First-principles data

Within HSE06, the (010) surface of VPd6Cu5 (space group Cmmm) (17.5 Å film) is found to have an electron work function of 4.58 eV. A film, in (100) orientation, of Ta4Mo (about 11 Å thick ({210} on the underlying cubic axes)) was studied in WC, where its electron work function equals 3.60 eV. a (100)-oriented SnTe3 surface (space group P4/nmm, no. 129) (11.0 Å film) was studied in HSE06 (remark: doubtful), where its electron work function equals 4.51 eV. a (110)-oriented La3Ni3Ge2 surface (space group Cmcm, no. 63) (7.8 Å film) was studied in HSE06, where its electron work function equals 2.88 eV. Within HSE06, the (11-20) surface of AuCuSn2 (space group R-3) (11.0 Å film) is found to have an electron work function of 4.42 eV. Within HISS, a (110)-oriented Hf3GaN surface (space group Cmcm, no. 63) (12.7 Å film) is found to have an electron work function of 3.49 eV. Within optB88-vdW, a (11-20)-oriented Sr2PtAl surface (space group R3m, no. 160) (4.3 Å film) is found to have an electron work function of 2.68 eV. Within HSE06, a (100)-oriented BaBi5 surface (space group Immm, no. 71) (10.1 Å film) is found to have an electron work function of 3.55 eV. a (010)-oriented Ba2IrO3 surface (space group Immm, no. 71) (6.0 Å film) was studied in SG4, where its electron work function equals 2.99 eV. a (100)-oriented LaSc2Ga2 surface (space group I4/mmm, no. 139) (6.6 Å film) was studied in PBEsol, where its electron work function equals 3.22 eV. A film, in (100) orientation, of Y2AuSi2 (about 10 Å thick (on the ordered crystal's own axes), with La for the outermost Y) was studied in r²SCAN, where its electron work function equals 2.43 eV. a (0001)-oriented Ta4Nb3 surface (space group R-3m, no. 166) (19.8 Å film) was studied in v2-sregTM, where its electron work function equals 4.07 eV.